DFT results

When Pb2Zn2S3Te [P3m1] is calculated with HSE06, the theoretical E_gap is 1.43 eV.
When Ge1 O6 Si2 [C222] (under uniaxial strain of -2.25% in the [001] direction) is calculated with LDA, the strain-induced change in total energy is 1.701 meV atom⁻¹ and the uniaxial normal stress (compression negative) is -1.545 GPa.
We ran PBEsol on Ge2 Sr1 Zn2 [I4/mmm] (at a pressure of 0.5 GPa) and found that its atomic volume is 19.8 Å³ per atom.
When a 2D slab of ordered W0.5Mo0.5S2 (uniaxially strained by +3.2% along a shortest lattice vector) is calculated with HSE06@PBE, the theoretical E_gap is 2.22 eV.
When C1 N2 Nb4 [I4/mmm] is calculated with PW91, the electronic density of states near the Fermi level (within about 0.2 eV) is 0.475 states/eV per atom.
When Eu1 Ga2 Se4 [Cccm] is calculated with PBE+U, the ΔHf is -1.31 eV atom⁻¹.
We ran PBE+D3 on In2GaAlO6 [Cm] and found that its me* is 0.24 m₀.
When Cd2 Mg1 S3 [Pmn2_1] is calculated with PBEsol, the me* is 0.17 m₀.
When ordered ZnS0.5Se0.5 [P3m1] (ε_biax = +1% in the (0001) plane) is calculated with HSE06, the theoretical minimum direct energy gap is 2.526 eV.
We ran PET-MAD-S 1.6 (machine-learned potential) on C1 Os2 P3 [Pmn2_1] (at a pressure of 8 GPa) and found that its atomic volume is 13.6 Å³ per atom.
We ran PBEsol on Al1 Ga1 O3 [R32] (ε_biax = +1.5% in the (0001) plane) and found that its lowest ω_opt(Γ) (< 0 if imaginary) is 183.6 cm⁻¹, its orientationally averaged electronic relative permittivity εr,∞ is 3.842, its long-wavelength refractive index n∞ averaged over polarisation directions is 1.960 and its linear birefringence (e-ray index minus o-ray index) is -0.042.
When Cd5 Hg1 Se5 Te1 [Cm] is calculated with PET-MAD-S 1.6 (machine-learned potential), the lowest ω_opt(Γ) (< 0 if imaginary) is 22.87 cm⁻¹.
When Mo2 N3 Ti1 [P-3m1] is calculated with LDA, the electronic density of states near the Fermi level (within about 0.4 eV) is 0.401 states/eV per atom.
When Hf3Co3Ge2Si [P-62m] is calculated with PET-OMat-S (machine-learned potential), the lowest ω_opt(Γ) (< 0 if imaginary) is 53.06 cm⁻¹.
When Mg2 O6 Si1 Ti1 [R3] (under uniaxial strain of +3% in the [0001] direction, other dimensions fixed) is calculated with rigid-ion Morse (force field), the lowest ω_opt(Γ) (< 0 if imaginary) is 174.6 cm⁻¹.
We ran PBE0@PBE on O6 Si2 Sn1 [C2] and found that its theoretical minimum direct energy gap is 6.359 eV.
We ran PBEsol on CrBiMoSb3 [Pm] and found that its distance from molybdenum to the closest atom in its first coordination shell is 2.708 Å and its longest Mo–X distance (X = first-shell neighbor) is 2.815 Å.
We ran PBE on O2 Si1 [P6_322] (ε_biax = +1.5% in the (11-20) plane) and found that its strain-induced change in total energy is 4.028 meV atom⁻¹ and its half-trace of the in-plane stress tensor (compression negative) is 2.648 GPa.
When Mg2 Pb1 [Fm-3m] (in the unit cell of Mg2Sn) is calculated with PBEsol, the ⟨dNN⟩ is 2.916 Å and the mean Pb-site bond distance (CN = 8) is 2.916 Å.
When Fe1 Ge1 Sn1 [Ima2] (magnetic ordering: ferromagnetic) is calculated with PBE, the ΔHf is 0.02 eV atom⁻¹.
When Mg5 O6 Zn1 [Cmmm] (ε_biax = -0.5% in the (001) plane) is calculated with PBEsol, the theoretical E_gap is 2.79 eV.
We ran SCAN on N2 Ta1 W1 [P-6m2] and found that its theoretical E_gap is 0.00 eV.
When C4 Si3 Zr1 [P3m1] is calculated with HSE06, the theoretical E_gap is 1.10 eV.
When Y3Mn6Pb5 [Immm] is calculated with PBE, the lattice constant a is 4.438 Å, the lattice constant b is 10.47 Å and the c-axis lattice parameter is 12.89 Å.
We ran PET-OMAD-S (machine-learned potential) on Cu1 Mg1 Sn1 [F-43m] and found that its lowest ω_opt(Γ) (< 0 if imaginary) is 160.8 cm⁻¹.
We ran PBE on Cd1 Mg1 Se4 Sn2 [Cmmm] (under uniaxial strain of +1.6% in the [001] direction) and found that its longest Mg–X distance (X = first-shell neighbor) is 2.904 Å and its strain averaged over the two transverse directions is -0.503 %.
When CaCu5 [P6/mmm] is calculated with PBEsol, the ΔHf is -0.10 eV atom⁻¹.
When zincblende GaSb (under uniaxial strain of +2% in the [111] direction) is calculated with LDA, the lowest ω_opt(Γ) (< 0 if imaginary) is 223.6 cm⁻¹.
When Co1 P2 Zr1 [P4/nmm] is calculated with PBEsol, the electronic density of states near the Fermi level (within about 0.2 eV) is 0.618 states/eV per atom.
We ran PET-OMat-S (machine-learned potential) on Ag1 Ga1 Y2 [P4/mmm] (at a pressure of 6 GPa) and found that its atomic volume is 21.7 Å³ per atom.
We ran PBE+D3(BJ) on MgZn4S5 [R3m] (-1.5% biaxial strain in the (0001) plane) and found that its hole effective mass (harmonic mean over directions) is 0.479 m₀.
When Hf3 Nb2 Se8 Te2 [P3m1] is calculated with PBE, the electronic density of states near the Fermi level (within about 0.4 eV) is 0.400 states/eV per atom.